{"formula": "a single In adatom at an A step (with a square microfacet) of Rh(111)", "xc": "r2SCAN+rVV10", "remark": "the slab's magnetism may be an artefact", "energy change on moving from the terrace to the foot of the step [eV]": -0.982}
{"formula": "Nb monomer at an A step (square microfacet) on Os(0001)", "xc": "r2SCAN+rVV10", "energy change on moving from the terrace to the foot of the step [eV]": -1.501}
{"formula": "single Au adatom at a step along the close-packed direction of Au(100)", "xc": "PBEsol", "energy change on moving from the terrace to the foot of the step [eV]": -0.184}
{"formula": "single Sb adatom at a close-packed step of Nb(110)", "xc": "RPBE", "remark": "the slab's magnetism may be an artefact", "energy change on moving from the terrace to the foot of the step [eV]": -0.762}
{"formula": "individual Zn adatom at the Hf(0001) B-step with triangular microfacets", "xc": "RPBE", "remark": "the program warned about an electronic state", "energy change on moving from the terrace to the foot of the step [eV]": -0.303}
{"formula": "individual Zn adatom at the Ir(111) B-step with triangular microfacets", "xc": "PBEsol", "energy change on moving from the terrace to the foot of the step [eV]": -0.762}
{"formula": "a single Cu adatom at a B step (with a triangular microfacet) of Re(0001)", "xc": "r2SCAN+rVV10", "energy change on moving from the terrace to the foot of the step [eV]": -0.452}
{"formula": "individual Cr adatom at the Pd(111) B-step with triangular microfacets", "xc": "PBEsol", "remark": "the adatom is metastable, as it's lower once it enters or rearranges the surface", "energy change on moving from the terrace to the foot of the step [eV]": -0.943}
{"formula": "a single Pd adatom at a close-packed step of Pt(100)", "xc": "r2SCAN+rVV10", "remark": "the program warned about an electronic state", "energy change on moving from the terrace to the foot of the step [eV]": -0.138}
{"formula": "single Zn adatom at a close-packed step of fcc Co(100)", "xc": "RPBE", "energy change on moving from the terrace to the foot of the step [eV]": -0.333}
{"formula": "a single Sn adatom at an A step (with a square microfacet) of Cu(111)", "xc": "RPBE", "energy change on moving from the terrace to the foot of the step [eV]": -0.723}
{"formula": "Fe monomer at an A step (square microfacet) on Ru(0001)", "xc": "RPBE", "energy change on moving from the terrace to the foot of the step [eV]": -0.849}
{"formula": "individual Bi adatom at the Ti(0001) B-step with triangular microfacets", "xc": "r2SCAN+rVV10", "energy change on moving from the terrace to the foot of the step [eV]": -0.534}
{"formula": "a single Cu adatom at a close-packed step of Ni(100)", "xc": "r2SCAN+rVV10", "energy change on moving from the terrace to the foot of the step [eV]": -0.359}